DFT-PBEsol predicts that orthorhombic TlGaPAs (Pmm2) ((001)-plane biaxial strain: -1.5%) has a longest distance from Tl to its first shell of neighbours of 2.643 Å and a strain normal to the (001) plane of 1.515 %. DFT-PBE predicts that orthorhombic Tl6VNbO8 (Amm2) ((001)-plane biaxial strain: -1.6%) has a longest distance from Tl to its first shell of neighbours of 2.912 Å and a strain normal to the (001) plane of 2.193 %.